We ran PBEsol on Zr3Sn (P63/mmc) and found that its DOS within ~0.4 eV of E_F is 0.950 states/eV per atom. When CoPdMnNi (R3m) (1 + 1 superlattice) is calculated with PBEsol (remark: doubtful), the DOS within ~0.4 eV of E_F is 1.473 states/eV per atom, the electron spin polarization in an energy window around E_F is -19.53 %, the max. Γ phonon freq. (computed cell) is 275.3 1/cm and the highest spin moment of any atom is 1.268 Bohr magnetons. We ran v2-sregTM on tetragonal ordered ZnSe0.5S0.5 (P4/mmm) (periodic 1/1 multilayer) and found that its DOS within ~0.4 eV of E_F is 0.275 states/eV per atom. When tetragonal In2Au (I4/mcm) is calculated with PBEsol, the DOS within ~0.4 eV of E_F is 0.363 states/eV per atom.